First-principles data

Formula	Symmetry	Case	Theory	Result
ordered Mg0.5Zn0.5O(100)	Pmma, No. 51	19.1-Å-thick slab	r2SCAN+D4	conduction band minimum below the vacuum level 2.23 eV
KScO2	P63/mmc	-	mBJ	calculated largest gap near E_F 5.310 eV; calculated gap between the highest occupied and lowest unoccupied levels 5.310 eV